Formula	Symmetry	System	Functional	Result
L12 Rh₃Ta	#221	Pt replacing Ta (Pt_Ta), substituted fraction x = 1/8	r²SCAN	lattice constant a 3.862 Å; mean distance from the doped site to its 12 nearest neighbours 2.738 Å; change in volume per atom -0.108 %
AlGa₃P₄	#121	-	r²SCAN	lattice constant a 5.459 Å; lattice constant c 10.92 Å
NiMg₂Br₆	#12	-	r2SCAN+rVV10	lattice constant a 14.05 Å; lattice constant b 3.760 Å; lattice constant c 9.018 Å
Zn₃CdSe₂Te₂	#38	-	r²SCAN	lattice constant a 4.231 Å; lattice constant b 8.540 Å; lattice constant c 12.00 Å